Task: estimate the r²SCAN result for UO3 (Pnma).
Answer: K0 69 GPa

Q: What does PBE give for ReTi2B6 (No. 187)?
A: The K0 is 257 GPa.

Task: estimate the PBE result for Na3SbS3 (R3c).
Answer: K0 18 GPa

Q: What does r²SCAN give for Be3Mn2Si (No. 194)?
A: The K0 is 138 GPa.

Task: estimate the r²SCAN result for Ni7Mg2ScB2 (No. 166).
Answer: K0 152 GPa

Q: What does r2SCAN+rVV10 give for KVMoO6 (P-1)?
A: The K0 is 38 GPa.

Task: estimate the r²SCAN result for Mo3TaB2C2 (No. 38).
Answer: K0 331 GPa

Task: estimate the r²SCAN result for AlBa2SbO6 (No. 225).
Answer: K0 166 GPa

Task: estimate the PBE result for penroseite (NiSe2).
Answer: K0 88 GPa

Q: What does r2SCAN+rVV10 give for Pd2BiNaF8 (No. 97)?
A: The K0 is 75 GPa.

Task: estimate the r2SCAN+rVV10 result for NaIn5Se4S4 (F-43m).
Answer: K0 58 GPa

Q: What does r2SCAN+rVV10 give for TlGaAlF7 (C2/m)?
A: The K0 is 48 GPa.

Q: What does r²SCAN give for Fe3TiZr2Si3 (No. 46) (NSP calculation)?
A: The K0 is 190 GPa.

Task: estimate the r2SCAN+U result for Mg4CoO5 (I4/m).
Answer: K0 172 GPa

Task: estimate the r²SCAN result for EuRaLi2H6 (No. 123).
Answer: K0 41 GPa

Q: What does r²SCAN give for TaCsF6 (No. 216)?
A: The K0 is 6 GPa.

Q: What does r²SCAN give for Sr2AlSbO6 (Fm-3m)?
A: The K0 is 177 GPa.

Q: What does r2SCAN+rVV10 give for Ga2BaGe2O8 (No. 15)?
A: The K0 is 71 GPa.

Task: estimate the r2SCAN+rVV10 result for HgSi2O4 (No. 191).
Answer: K0 49 GPa

Q: What does r²SCAN give for BiPtPd5Gd (No. 123)?
A: The K0 is 145 GPa.

Q: What does r²SCAN give for AgAu2Sn2 (P-3m1) (no spin)?
A: The K0 is 78 GPa.

Q: What does r²SCAN give for BiIrGd (No. 62)?
A: The K0 is 113 GPa.

Q: What does r2SCAN+rVV10 give for Ca3SbN (No. 221)?
A: The K0 is 64 GPa.

Q: What does r²SCAN give for ReAlSi (P4/nmm)?
A: The K0 is 223 GPa.

Task: estimate the r²SCAN result for Be2TaScB2 (No. 194).
Answer: K0 179 GPa

Task: estimate the PBE result for NdMo2Si2C (P4/mmm) (no spin).
Answer: K0 173 GPa

Q: What does r²SCAN give for Sn2Gd (No. 63)?
A: The K0 is 61 GPa.

Task: estimate the r2SCAN+rVV10 result for HgTl2Te2 (No. 14).
Answer: K0 17 GPa

Q: What does r2SCAN+rVV10 give for Ti2AlCsO6 (No. 12)?
A: The K0 is 87 GPa.

Q: What does PBE give for ScCuB4 (Cmmm)?
A: The K0 is 192 GPa.

Task: estimate the r²SCAN result for PbTh3N (No. 221).
Answer: K0 100 GPa

Task: estimate the r2SCAN+U result for VAl2BeO6 (No. 19).
Answer: K0 232 GPa